Simulation summary

[r2SCAN+rVV10] (101) surface of α-cristobalite SiO₂ with 4.9 Q³ silanols/nm², band of the torsion of OH bonded to Si (one mode per cell) at the reacting site after the step Hf-O-H* + ZrCl4 → Hf-O-ZrCl3* + HCl (earlier: HfCl4 binds at O-H and loses Cl as HCl, then H2O replaces the grafted group's Cl with OH, releasing HCl (three times)), 1.6 nm² supercell (remark: not checked against measurements; the product may have lower forms; less sure, as it couples to atoms that were held): infrared intensity (per cell, field normal to the surface) = 0.3 km/mol